Formula  Case  Functional  Remark  Result
hydroxylated m-ZrO2(-111) slab with 4.5 bridge-bonded OH per nm² of surface  O atom (bonded to C, and to Zr of the surface; accepting an H bond from O) of intact adsorbed CF3COOH, coverage 0.75 per nm²  PBEsol ΔSCF on r2SCAN+rVV10 geometries  its lab check passed, but had no case like this; at best metastable, as a reacted form is lower; a bond of the surface opens  BE(O 1s) relative to E_vac of the surface prior to adsorption (single-line experimental calibration) 536.16 eV; O 1s relative binding energy (substrate line set to zero) 1.33 eV
pristine iridium (111) substrate  O atom (bonded to C; O-C 1.18 Å; one of 4 alike) of intact adsorbed dicobalt hexacarbonyl tert-butylacetylene, coverage 0.63 per nm²  PBEsol ΔSCF on r2SCAN+rVV10 geometries  its lab check passed, but had no case like this; partly dissociated, with a bond stretched by over 18%; at best metastable, as a reacted form is lower  EB(O 1s) (EF = 0, calibrated to one experimental line) 531.03 eV
dimerized Ge(100) (2×1) with a monolayer of H, one on each dimer atom  O atom (in HO3Ru; bonded to H and Ru, and to Ge of the surface) of reacted RuO4 (split into GeHO3Ru (with GeH from the slab, on Ge) and O (on Ge)), coverage 0.78 per nm²  r2SCAN ΔSCF on r2SCAN+rVV10 geometries  its lab check passed, but had no case like this; other products may be lower; less sure, as electrons probably drifted into a level that the hole pulls down  BE(O 1s) relative to E_vac of the surface prior to adsorption (single-line experimental calibration) 535.95 eV
OH-covered β-Ga2O3(010) (terminal hydroxyl density 5.8 nm⁻², bridging hydroxyl density 5.8 nm⁻²)  surface O atom (bonded to 2 Ga, and to Ga of the adsorbate; 1.8 Å below the adsorbate-free surface's top heavy atom) beside the adsorbed product of the step O-GaEt2* + N2O → O-GaEt(OEt)* + N2 (earlier: GaEt3 binds at O-H and loses Et as C2H6), coverage 0.73 per nm²  r2SCAN ΔSCF on r2SCAN+rVV10 geometries  its lab check passed, but had no case like this; the product may have lower forms  BE(O 1s) relative to E_vac of the surface prior to adsorption (single-line experimental calibration) 536.20 eV; O 1s relative binding energy (substrate line set to zero) 0.46 eV; initial-state contribution to the substrate-referenced oxygen 1s binding-energy shift 0.37 eV; core-hole screening contribution to the O 1s BE shift relative to the substrate signal 0.09 eV
pristine AlN(10-10)  O atom (in C5H2F5O2; bonded to H and C, and to Al of the surface; donating an H bond to O) of reacted hexafluoroacetylacetone (enol) (split into C5H2F5O2 (on Al and N) and F (on Al)), coverage 1.08 per nm²  HSE06 ΔSCF on r2SCAN+rVV10 geometries  its lab check passed, but had no case like this; other products may be lower  BE(O 1s) relative to E_vac of the surface prior to adsorption (single-line experimental calibration) 539.39 eV
hydroxylated α-Al2O3(0001) slab carrying 15.3 bridging OH groups per square nanometer of surface  O atom (in a molecule with no bond to the surface; bonded to H and C; donating an H bond to O) of intact adsorbed tBuCOOH, coverage 0.73 per nm²  r2SCAN ΔSCF on r2SCAN+rVV10 geometries  -  BE(O 1s) relative to E_vac of the surface prior to adsorption (single-line experimental calibration) 537.37 eV; O 1s relative binding energy (substrate line set to zero) 3.13 eV; initial-state contribution to the substrate-referenced oxygen 1s binding-energy shift 2.47 eV; core-hole screening contribution to the O 1s BE shift relative to the substrate signal 0.66 eV
bare Mo(110)  O atom (in Cl3OW; bonded to W, and to Mo of the surface) of reacted WOCl4 (split into Cl3OW (on Mo) and Cl (on Mo)), coverage 0.89 per nm²  RPBE ΔSCF on r2SCAN+rVV10 geometries  its lab check passed, but had no case like this; other products may be lower  EB(O 1s) (EF = 0, calibrated to one experimental line) 530.24 eV
metal-insulator-metal stack (monoclinic HfO2(001), Ti3AlC(001) electrodes)  O atom (bonded to 2 Hf at 1.92 to 2.12 Å and 1 Mg at 1.95 Å; bonded to the added Mg; 3.4 Å into the monoclinic HfO2(001) from the electrode's outer plane) at Mg on Hf's site (2.9 Å into the monoclinic HfO2(001) from the electrode's outer plane) in a stack  LAK ΔSCF on r2SCAN geometries  atoms' shifts narrowly missed their lab check; one small model of the interface; the stack's own moments are left out; the oxide's binding energies are probably too high  O 1s core-electron binding energy (CEBE) from the Fermi level, with one-line calibration to experiment 531.03 eV
bare monoclinic-phase HfO2 (001) substrate  surface O atom (bonded to 2 Hf, and to Zn of the adsorbate; level with the adsorbate-free surface's top heavy atom; one of 2 alike) beside intact adsorbed ZnEt2, coverage 0.95 per nm²  r2SCAN ΔSCF on r2SCAN+rVV10 geometries  its lab check passed, but had no case like this; the surface is metastable, as it has a lower form  BE(O 1s) relative to E_vac of the surface prior to adsorption (single-line experimental calibration) 535.36 eV; O 1s relative binding energy (substrate line set to zero) -0.68 eV; initial-state contribution to the substrate-referenced oxygen 1s binding-energy shift -0.64 eV; core-hole screening contribution to the O 1s BE shift relative to the substrate signal -0.04 eV
bare, distorted (100) surface of cubic TaN  O atom (bonded to C and Si) of intact adsorbed Si(OEt)4, coverage 0.65 per nm²  RPBE ΔSCF on r2SCAN+rVV10 geometries  its lab check passed, but had no case like this; the thin slab distorts; the surface is metastable, as it has a lower form; the slab is probably too thin, so it may be 0.4 eV off; the hole is probably overscreened in this small cell  EB(O 1s) (EF = 0, calibrated to one experimental line) 533.38 eV
(101) surface of α-cristobalite SiO2 with a single-silanol density of 4.9 nm⁻²  O atom (in C6H13O3V; bonded to V) of the adsorbed product of the step O-VO(OiPr)2* + H → O-VO(OiPr)(OCMe2)* + H2 (earlier: VO(OiPr)3 binds at O-H and loses OiPr as iPrOH), coverage 0.61 per nm²  PBEsol ΔSCF on r2SCAN+rVV10 geometries  its lab check passed, but had no case like this; the product may have lower forms  BE(O 1s) relative to E_vac of the surface prior to adsorption (single-line experimental calibration) 535.83 eV; O 1s relative binding energy (substrate line set to zero) -2.11 eV
hydroxylated (001) surface of anatase TiO2 with 4.7 terminal OH groups per nm²  O atom (in CH3O3S; bonded to S, and to Ti of the surface; one of 2 alike) of the adsorbed product of the step OH* + MeSO3H → O3SMe* + H2O, coverage 0.78 per nm²  HSE06 ΔSCF on r2SCAN+rVV10 geometries  its lab check passed, but had no case like this; the real surface's full reconstruction is left out; the product may have lower forms  BE(O 1s) relative to E_vac of the surface prior to adsorption (single-line experimental calibration) 537.92 eV; O 1s relative binding energy (substrate line set to zero) 2.16 eV